With LDA, we obtain for Hf3Ta3Ir10 (P2/m, No. 10) (remark: doubtful: it includes the strain energy of another functional's geometry) a mixing energy relative to Hf3Ir5 and Ta3Ir5 in the Pbam structure of 7.452 meV per atom.
With MVS, we obtain for the (11-20) surface plane of AlSiCN (P3m1, No. 156) (10.8-Å-thick slab) an EA of 2.9 eV.
Calculations on a neutral Te-on-Se antisite defect (Te_{Se}) in a sheet of Te2As2Se (60-atom simulation cell) with GGA-PBEsol yield an EA of 4.1 eV.
With HSE, we obtain for Bi at the As position (Bi_{As}) (site 4 of 5) in Ga7AlP3As5 (Cm, No. 8) (1 out of 10) (remark: doubtful: it includes the strain energy of another functional's geometry) a substitution energy of 1.4 eV.